Simulation summary

With r2SCAN+U, we obtain for trigonal Ba2MgWO6 [P-3m1, No. 164] a formation energy of -2.8 eV per atom.

With r2SCAN+U, with Eu²⁺ and U = 5 eV, we obtain for tetragonal KEu2Ta3O10 [P4/mmm, No. 123] a position of the lowest empty 4f level by r2SCAN+U of 12.7 eV and a position of the highest filled 4f level by r2SCAN+U of 2.0 eV.